Computed values

Compound	Symmetry	Case	Method	Remark	Result
WSSe	-	sheet	revTPSS	doubtful	valence band maximum below the vacuum level 5.8 eV
NbSe2	P63/mmc	two-dimensional (2D) nanosheet, layer number N = 1	vdW-DF-C09	doubtful: it includes the strain energy of another functional's geometry	ΔH_f -0.8 eV per atom